DFT results

MACE-MPA-0 (machine-learned potential) gives SrPtCuZn [R3m, #160] a lowest Γ-point phonon frequency excluding acoustic modes (imaginary reported as negative) of 62.52 cm-1.

DFT-PBEsol gives CsNa2BN2 [I4/mmm] a lowest Γ-point phonon frequency excluding acoustic modes (imaginary reported as negative) of 88.11 cm-1, an average electronic part of the relative permittivity of 3.761, a static refractive index n(0) averaged over directions of 1.939 and a birefringence n_∥ − n_⊥ relative to the optic axis of 0.081.

r2SCAN+rVV10 predicts that MnZnS₂ [P4̄m2, #115] (lattice parameters set to MnZnSe₂ values) has a maximum phonon frequency at Γ (simulation cell) of 297.4 cm-1 and a maximum local spin moment of 4.224 μB.

DFT-PBEsol predicts that YScN₂ [Cmmm, #65] has a Hill shear modulus of 137.2 GPa, an isotropic Young's modulus in the Voigt–Reuss–Hill (VRH) scheme of 330.6 GPa, a Poisson's ratio from the Hill-averaged bulk and shear moduli of 0.205, a longitudinal wave velocity of the polycrystalline aggregate of 8.389 km s⁻¹, a shear sound speed (polycrystalline) of 5.110 km s⁻¹ and a θ_D from elastic constants of 718.5 K.

In the lab, Al2Te3 (phase not stated) shows a formation enthalpy of -78 kcal/mol (298 K, combustion microbomb calorimetry). PET-OMat-S (machine-learned potential) predicts that Al₂Te₃ (aluminium telluride) [Cc, #9] has a formation enthalpy of -0.44 eV/atom.

GAM predicts that ScZn₃AlO₆ [R3m, #160] has an average electronic part of the relative permittivity of 3.861, a static refractive index n(0) averaged over directions of 1.965 and a birefringence n_∥ − n_⊥ relative to the optic axis of -0.046.

WC gives MoSi2-type HfPd₂ a theoretical E_gap of 0.00 eV.

DFT-HSE06 predicts that Ca₃AsBrCl₂ [P4/mmm, #123] has a lowest Γ-point phonon frequency excluding acoustic modes (imaginary reported as negative) of 38.62 cm-1.

DFT-r2SCAN gives TiNbAl [P63/mmc] a density of states within about 0.2 eV of the Fermi energy of 0.422 states/eV per atom, a Drude plasma energy ħω_p averaged over directions of 3.223 eV, an in-plane Drude plasma frequency of 2.922 eV, a ħω_p,c of 3.752 eV, a (ρλ)_avg over directions of 20.55 10⁻¹⁶ Ω m² and a (ρλ)_ab of 26.07 10⁻¹⁶ Ω m².

DFT (LDA) predicts that CsCd₂BO₃Cl₂ [R32, #155] has a theoretical E_gap of 2.53 eV.

rSCAN gives MnPbSeTe [Pmn2₁, #31] (remark: not the ground state) a maximum local spin moment of 4.424 μB.

DFT-r2SCAN gives Sc2Se3 [Immm] (+0.5% uniaxial strain along [010]) (remark: without LO-TO splitting) a highest optical phonon frequency at Γ of 281 cm-1.